According to PBEsol (partly with r2SCAN force constants) + T-matrix and Boltzmann transport, substitutional W in diamond (carbon) (neutral defect with 2 unpaired electrons, concentration 1 × 10²⁰ cm⁻³) (remark: the same calculation in r2SCAN missed its lab check; leaves out scattering by the defect's spin or reorientation; from a small supercell, whose images affect the defect strongly) has an average defect scattering rate of 4 THz phonons from the force-constant difference alone of 0.72 ns⁻¹, an average defect scattering rate of 6 THz phonons from the force-constant difference alone of 4.2 ns⁻¹, an average defect scattering rate of 8 THz phonons from the force-constant difference alone of 18 ns⁻¹, an average defect scattering rate of 12 THz phonons from the force-constant difference alone of 330 ns⁻¹, an average defect scattering rate of 16 THz phonons from the force-constant difference alone of 190 ns⁻¹ and an average defect scattering rate of 24 THz phonons from the force-constant difference alone of 110 ns⁻¹.

According to HSE06 (partly with r2SCAN force constants) + T-matrix and Boltzmann transport, Fe on the Al site in alpha-aluminum(III) oxide (R-3c, rhombohedral) (charge state +2, 3 unpaired electrons, free-carrier scattering neglected, defect concentration 1 × 10²⁰ cm⁻³) (remark: the same calculation in r2SCAN missed its lab check on dopants that give free carriers; the defect's scattering is probably a little low; leaves out scattering by the defect's spin or reorientation) has an average defect scattering rate of 2 THz phonons from the force-constant difference alone of 0.35 ns⁻¹, an average defect scattering rate of 3 THz phonons from the force-constant difference alone of 1.9 ns⁻¹, an average defect scattering rate of 4 THz phonons from the force-constant difference alone of 6.4 ns⁻¹, an average defect scattering rate of 6 THz phonons from the force-constant difference alone of 54 ns⁻¹, an average defect scattering rate of 8 THz phonons from the force-constant difference alone of 91 ns⁻¹ and an average defect scattering rate of 12 THz phonons from the force-constant difference alone of 130 ns⁻¹.

At the r2SCAN + T-matrix and Boltzmann transport level, Fe in an interstitial position in ZB gallium monoarsenide (charge state +1, 3 unpaired electrons, free-carrier scattering neglected, defect concentration 1 × 10²⁰ cm⁻³) (remark: this method missed its lab check on dopants that give free carriers; the defect's scattering is probably a little low; leaves out scattering by the defect's spin or reorientation) shows an average defect scattering rate of 0.5 THz phonons from the force-constant difference alone of 0.054 ns⁻¹, an average defect scattering rate of 1 THz phonons from the force-constant difference alone of 1.6 ns⁻¹, an average defect scattering rate of 1.5 THz phonons from the force-constant difference alone of 50 ns⁻¹, an average defect scattering rate of 2 THz phonons from the force-constant difference alone of 53 ns⁻¹, an average defect scattering rate of 3 THz phonons from the force-constant difference alone of 30 ns⁻¹ and an average defect scattering rate of 4 THz phonons from the force-constant difference alone of 22 ns⁻¹.

According to PBEsol (partly with r2SCAN force constants) + T-matrix and Boltzmann transport, In on C's site in 4H-SiC (P63mc) (4H polytype, hexagonal (h) C site, charge +1, 2 unpaired electrons, no free-carrier scattering, 1e20 defects/cm³) (remark: the same calculation in r2SCAN missed its lab check on dopants that give free carriers; the defect's scattering is probably a little low; leaves out scattering by the defect's spin or reorientation; from a small supercell, whose images affect the defect strongly; sensitive to a small gap between the defect's levels) has an average defect scattering rate of 2 THz phonons from the force-constant difference alone of 0.82 ns⁻¹, an average defect scattering rate of 3 THz phonons from the force-constant difference alone of 4.8 ns⁻¹, an average defect scattering rate of 4 THz phonons from the force-constant difference alone of 22 ns⁻¹, an average defect scattering rate of 6 THz phonons from the force-constant difference alone of 290 ns⁻¹, an average defect scattering rate of 8 THz phonons from the force-constant difference alone of 190 ns⁻¹ and an average defect scattering rate of 12 THz phonons from the force-constant difference alone of 140 ns⁻¹.

According to HSE06 (partly with r2SCAN force constants) + T-matrix and Boltzmann transport, Sb on the Ga site in hexagonal gallium mononitride (electrically neutral, 1x10^20 defects/cc) (remark: the same calculation in r2SCAN missed its lab check) has an average defect scattering rate of 1 THz phonons from the force-constant difference alone of 0.21 ns⁻¹, an average defect scattering rate of 1.5 THz phonons from the force-constant difference alone of 1.4 ns⁻¹, an average defect scattering rate of 2 THz phonons from the force-constant difference alone of 6.9 ns⁻¹, an average defect scattering rate of 3 THz phonons from the force-constant difference alone of 130 ns⁻¹, an average defect scattering rate of 4 THz phonons from the force-constant difference alone of 65 ns⁻¹ and an average defect scattering rate of 6 THz phonons from the force-constant difference alone of 49 ns⁻¹.

At the PBEsol (partly with r2SCAN force constants) + T-matrix and Boltzmann transport level, W in an interstitial position in wurtzite aluminium nitride (P63mc, hexagonal) (electrically neutral, 1x10^20 defects/cc) (remark: the same calculation in r2SCAN missed its lab check; from a small supercell, whose images affect the defect strongly) shows an average defect scattering rate of 2 THz phonons from the force-constant difference alone of 0.29 ns⁻¹, an average defect scattering rate of 3 THz phonons from the force-constant difference alone of 1.6 ns⁻¹, an average defect scattering rate of 4 THz phonons from the force-constant difference alone of 5.9 ns⁻¹, an average defect scattering rate of 6 THz phonons from the force-constant difference alone of 150 ns⁻¹, an average defect scattering rate of 8 THz phonons from the force-constant difference alone of 190 ns⁻¹ and an average defect scattering rate of 12 THz phonons from the force-constant difference alone of 280 ns⁻¹.

At the PBEsol (partly with r2SCAN force constants) + T-matrix and Boltzmann transport level, Ga on the In site in ZB indium monophosphide (electrically neutral, 1x10^20 defects/cc) (remark: the same calculation in r2SCAN missed its lab check) shows an average defect scattering rate of 0.5 THz phonons from the force-constant difference alone of 0.0074 ns⁻¹, an average defect scattering rate of 1 THz phonons from the force-constant difference alone of 0.21 ns⁻¹, an average defect scattering rate of 1.5 THz phonons from the force-constant difference alone of 3.3 ns⁻¹, an average defect scattering rate of 2 THz phonons from the force-constant difference alone of 21 ns⁻¹ and an average defect scattering rate of 3 THz phonons from the force-constant difference alone of 5.9 ns⁻¹.

According to HSE06 (partly with r2SCAN force constants) + T-matrix and Boltzmann transport, C on the O site in wurtzite zinc monoxide (P63mc, hexagonal) (neutral defect with 2 unpaired electrons, concentration 1 × 10²⁰ cm⁻³) (remark: the same calculation in r2SCAN missed its lab check; leaves out scattering by the defect's spin or reorientation; the change in the bonds probably reaches beyond the atoms calculated; from a small supercell, whose images affect the defect strongly; the longest shear waves are probably too slow) has an average defect scattering rate of 0.5 THz phonons from the force-constant difference alone of 0.45 ns⁻¹ and an average defect scattering rate of 1 THz phonons from the force-constant difference alone of 5.0 ns⁻¹.

At the PBEsol (partly with r2SCAN force constants) + T-matrix and Boltzmann transport level, Li in an interstitial position in diamond-cubic germanium (Fd-3m, cubic) (1×10²⁰ cm⁻³ of defects in the +1 charge state, neglecting phonon-carrier scattering) (remark: the same calculation in r2SCAN missed its lab check on dopants that give free carriers; the host's gap nearly or wholly closes in this functional) shows an average defect scattering rate of 0.5 THz phonons from the force-constant difference alone of 0.0019 ns⁻¹, an average defect scattering rate of 1 THz phonons from the force-constant difference alone of 0.045 ns⁻¹, an average defect scattering rate of 1.5 THz phonons from the force-constant difference alone of 0.58 ns⁻¹, an average defect scattering rate of 2 THz phonons from the force-constant difference alone of 8.2 ns⁻¹, an average defect scattering rate of 3 THz phonons from the force-constant difference alone of 25 ns⁻¹ and an average defect scattering rate of 4 THz phonons from the force-constant difference alone of 5.3 ns⁻¹.

At the PBEsol (partly with r2SCAN force constants) + T-matrix and Boltzmann transport level, P on the O site in beta-gallium sesquioxide (C2/m, monoclinic) (threefold-coordinated O site with two tetrahedral Ga neighbors, +1 charge state, P displaced off-site, free-carrier scattering neglected, defect concentration 1×10²⁰ cm⁻³) (remark: the same calculation in r2SCAN missed its lab check on dopants that give free carriers; the defect's scattering is probably a little low) shows an average defect scattering rate of 1.5 THz phonons from the force-constant difference alone of 2.8 ns⁻¹, an average defect scattering rate of 2 THz phonons from the force-constant difference alone of 19 ns⁻¹, an average defect scattering rate of 3 THz phonons from the force-constant difference alone of 110 ns⁻¹, an average defect scattering rate of 4 THz phonons from the force-constant difference alone of 110 ns⁻¹ and an average defect scattering rate of 6 THz phonons from the force-constant difference alone of 110 ns⁻¹.

According to r2SCAN + T-matrix and Boltzmann transport, H in an interstitial position in wurtzite beryllium monoxide (1×10²⁰ cm⁻³ of defects in the +1 charge state, neglecting phonon-carrier scattering) (remark: this method missed its lab check on dopants that give free carriers; the defect's scattering is probably a little low; rough, as an atom is too loosely held to be harmonic) has an average defect scattering rate of 3 THz phonons from the force-constant difference alone of 14 ns⁻¹, an average defect scattering rate of 4 THz phonons from the force-constant difference alone of 100 ns⁻¹, an average defect scattering rate of 6 THz phonons from the force-constant difference alone of 230 ns⁻¹, an average defect scattering rate of 8 THz phonons from the force-constant difference alone of 89 ns⁻¹, an average defect scattering rate of 12 THz phonons from the force-constant difference alone of 84 ns⁻¹ and an average defect scattering rate of 16 THz phonons from the force-constant difference alone of 140 ns⁻¹.

According to r2SCAN + T-matrix and Boltzmann transport, N on As's site in zinc-blende InAs (F-43m) (neutral, 1e20 defects/cm³) (remark: this method missed its lab check; the host's gap nearly or wholly closes in this functional) has an average defect scattering rate of 0.5 THz phonons from the force-constant difference alone of 0.015 ns⁻¹, an average defect scattering rate of 1 THz phonons from the force-constant difference alone of 0.97 ns⁻¹, an average defect scattering rate of 1.5 THz phonons from the force-constant difference alone of 21 ns⁻¹ and an average defect scattering rate of 2 THz phonons from the force-constant difference alone of 70 ns⁻¹.

At the HSE06 (partly with r2SCAN force constants) + T-matrix and Boltzmann transport level, C on the B site in zinc-blende boron monophosphide (neutral charge state, 1 unpaired electron, defect concentration 1 × 10²⁰ cm⁻³) (remark: the same calculation in r2SCAN missed its lab check; leaves out scattering by the defect's spin or reorientation; from a small supercell, whose images affect the defect strongly) shows an average defect scattering rate of 1.5 THz phonons from the force-constant difference alone of 0.0092 ns⁻¹, an average defect scattering rate of 2 THz phonons from the force-constant difference alone of 0.029 ns⁻¹, an average defect scattering rate of 3 THz phonons from the force-constant difference alone of 0.15 ns⁻¹, an average defect scattering rate of 4 THz phonons from the force-constant difference alone of 0.47 ns⁻¹, an average defect scattering rate of 6 THz phonons from the force-constant difference alone of 2.9 ns⁻¹ and an average defect scattering rate of 8 THz phonons from the force-constant difference alone of 7.7 ns⁻¹.

At the PBEsol (partly with r2SCAN force constants) + T-matrix and Boltzmann transport level, O on N's site in beta-Si3N4 (P63/m) (2c (on the threefold axis) N site, charge +1, no free-carrier scattering, 1e20 defects/cm³) (remark: the same calculation in r2SCAN missed its lab check on dopants that give free carriers; the defect's scattering is probably a little low; this method makes the pure crystal's conductivity far too high) shows an average defect scattering rate of 2 THz phonons from the force-constant difference alone of 0.032 ns⁻¹, an average defect scattering rate of 3 THz phonons from the force-constant difference alone of 0.40 ns⁻¹, an average defect scattering rate of 4 THz phonons from the force-constant difference alone of 0.37 ns⁻¹, an average defect scattering rate of 6 THz phonons from the force-constant difference alone of 4.5 ns⁻¹, an average defect scattering rate of 8 THz phonons from the force-constant difference alone of 14 ns⁻¹ and an average defect scattering rate of 12 THz phonons from the force-constant difference alone of 21 ns⁻¹.

At the PBEsol (partly with r2SCAN force constants) + T-matrix and Boltzmann transport level, Ge on In's site in bixbyite In2O3 (Ia-3) (S6-symmetric In site, charge +1, no free-carrier scattering, 1e20 defects/cm³) (remark: the same calculation in r2SCAN missed its lab check on dopants that give free carriers; the defect's scattering is probably a little low) shows an average defect scattering rate of 0.5 THz phonons from the force-constant difference alone of 0.0060 ns⁻¹, an average defect scattering rate of 1 THz phonons from the force-constant difference alone of 0.082 ns⁻¹, an average defect scattering rate of 1.5 THz phonons from the force-constant difference alone of 0.40 ns⁻¹, an average defect scattering rate of 2 THz phonons from the force-constant difference alone of 1.5 ns⁻¹, an average defect scattering rate of 3 THz phonons from the force-constant difference alone of 16 ns⁻¹ and an average defect scattering rate of 4 THz phonons from the force-constant difference alone of 27 ns⁻¹.

According to HSE06 (partly with r2SCAN force constants) + T-matrix and Boltzmann transport, Hf on the B site in cubic boron monoarsenide (F-43m, cubic) (defect charge +1, Hf in a relaxed off-site position, scattering by free carriers excluded, 1e20 defects per cm³) (remark: the same calculation in r2SCAN missed its lab check on dopants that give free carriers; from a small supercell, whose images affect the defect strongly) has an average defect scattering rate of 1.5 THz phonons from the force-constant difference alone of 0.74 ns⁻¹, an average defect scattering rate of 2 THz phonons from the force-constant difference alone of 2.6 ns⁻¹, an average defect scattering rate of 3 THz phonons from the force-constant difference alone of 21 ns⁻¹, an average defect scattering rate of 4 THz phonons from the force-constant difference alone of 150 ns⁻¹, an average defect scattering rate of 6 THz phonons from the force-constant difference alone of 94 ns⁻¹ and an average defect scattering rate of 8 THz phonons from the force-constant difference alone of 87 ns⁻¹.

At the HSE06 (partly with r2SCAN force constants) + T-matrix and Boltzmann transport level, C on the Al site in zinc-blende aluminum monophosphide (F-43m, cubic) (1×10²⁰ cm⁻³ of defects in the +1 charge state, neglecting phonon-carrier scattering) (remark: the same calculation in r2SCAN missed its lab check on dopants that give free carriers; the defect's scattering is probably a little low) shows an average defect scattering rate of 1 THz phonons from the force-constant difference alone of 0.052 ns⁻¹, an average defect scattering rate of 1.5 THz phonons from the force-constant difference alone of 0.31 ns⁻¹, an average defect scattering rate of 2 THz phonons from the force-constant difference alone of 1.3 ns⁻¹, an average defect scattering rate of 3 THz phonons from the force-constant difference alone of 15 ns⁻¹, an average defect scattering rate of 4 THz phonons from the force-constant difference alone of 68 ns⁻¹ and an average defect scattering rate of 6 THz phonons from the force-constant difference alone of 120 ns⁻¹.

At the PBEsol (partly with r2SCAN force constants) + T-matrix and Boltzmann transport level, N on O's site in ZnInGaO4 (R3m) (ordered model, (3 Ga + 1 Zn)-coordinated O site, neutral, 1 unpaired electron, 1e20 defects/cm³) (remark: the same calculation in r2SCAN missed its lab check; leaves out scattering by the defect's spin or reorientation; the real, disordered material conducts heat much less well) shows an average defect scattering rate of 0.5 THz phonons from the force-constant difference alone of 0.0025 ns⁻¹, an average defect scattering rate of 1 THz phonons from the force-constant difference alone of 0.051 ns⁻¹, an average defect scattering rate of 1.5 THz phonons from the force-constant difference alone of 0.35 ns⁻¹, an average defect scattering rate of 2 THz phonons from the force-constant difference alone of 2.9 ns⁻¹, an average defect scattering rate of 3 THz phonons from the force-constant difference alone of 12 ns⁻¹ and an average defect scattering rate of 4 THz phonons from the force-constant difference alone of 8.6 ns⁻¹.

According to r2SCAN + T-matrix and Boltzmann transport, Zn on the B site in boron nitride (F-43m, cubic) (1×10²⁰ cm⁻³ of defects in the -1 charge state, neglecting phonon-carrier scattering) (remark: this method missed its lab check on dopants that give free carriers; the defect's scattering is probably a little low) has an average defect scattering rate of 3 THz phonons from the force-constant difference alone of 0.062 ns⁻¹, an average defect scattering rate of 4 THz phonons from the force-constant difference alone of 0.20 ns⁻¹, an average defect scattering rate of 6 THz phonons from the force-constant difference alone of 1.2 ns⁻¹, an average defect scattering rate of 8 THz phonons from the force-constant difference alone of 5.5 ns⁻¹, an average defect scattering rate of 12 THz phonons from the force-constant difference alone of 94 ns⁻¹ and an average defect scattering rate of 16 THz phonons from the force-constant difference alone of 120 ns⁻¹.

At the HSE06 (partly with r2SCAN force constants) + T-matrix and Boltzmann transport level, Mg on Ge's site in zinc-blende GeSi (F-43m) (ordered model, neutral, 2 unpaired electrons, 1e20 defects/cm³) (remark: the same calculation in r2SCAN missed its lab check; leaves out scattering by the defect's spin or reorientation; the change in the bonds probably reaches beyond the atoms calculated; rough, as its electronic state depends on the k-points; the real, disordered material conducts heat much less well) shows an average defect scattering rate of 0.5 THz phonons from the force-constant difference alone of 0.053 ns⁻¹, an average defect scattering rate of 1 THz phonons from the force-constant difference alone of 0.98 ns⁻¹, an average defect scattering rate of 1.5 THz phonons from the force-constant difference alone of 7.5 ns⁻¹, an average defect scattering rate of 2 THz phonons from the force-constant difference alone of 170 ns⁻¹, an average defect scattering rate of 3 THz phonons from the force-constant difference alone of 110 ns⁻¹ and an average defect scattering rate of 4 THz phonons from the force-constant difference alone of 85 ns⁻¹.

According to r2SCAN + T-matrix and Boltzmann transport, substitutional Zr in diamond cubic elemental silicon (Fd-3m, cubic) (1×10²⁰ cm⁻³ neutral defects, Zr displaced from the lattice site after relaxation) (remark: this method missed its lab check) has an average defect scattering rate of 1 THz phonons from the force-constant difference alone of 0.22 ns⁻¹, an average defect scattering rate of 1.5 THz phonons from the force-constant difference alone of 1.2 ns⁻¹, an average defect scattering rate of 2 THz phonons from the force-constant difference alone of 4.4 ns⁻¹, an average defect scattering rate of 3 THz phonons from the force-constant difference alone of 58 ns⁻¹, an average defect scattering rate of 4 THz phonons from the force-constant difference alone of 180 ns⁻¹ and an average defect scattering rate of 6 THz phonons from the force-constant difference alone of 120 ns⁻¹.

According to PBEsol (partly with r2SCAN force constants) + T-matrix and Boltzmann transport, Zn on Ga's site in zinc-blende GaP (F-43m) (charge -1, no free-carrier scattering, 1e20 defects/cm³) (remark: the same calculation in r2SCAN missed its lab check on dopants that give free carriers; the defect's scattering is probably a little low) has an average defect scattering rate of 0.5 THz phonons from the force-constant difference alone of 0.0012 ns⁻¹, an average defect scattering rate of 1 THz phonons from the force-constant difference alone of 0.021 ns⁻¹, an average defect scattering rate of 1.5 THz phonons from the force-constant difference alone of 0.15 ns⁻¹, an average defect scattering rate of 2 THz phonons from the force-constant difference alone of 1.1 ns⁻¹ and an average defect scattering rate of 3 THz phonons from the force-constant difference alone of 12 ns⁻¹.